| crystal | functional | remark | reaction Gibbs energy, Δ_rG, at T = 700 K and p = 1 bar [kJ mol⁻¹] |
|---|---|---|---|
| gas-phase reaction Mo(PF3)5 → Mo(PF3)4 + PF3 | ωB97M-V//PBE0-D3(BJ) | this method missed its lab check | 34 |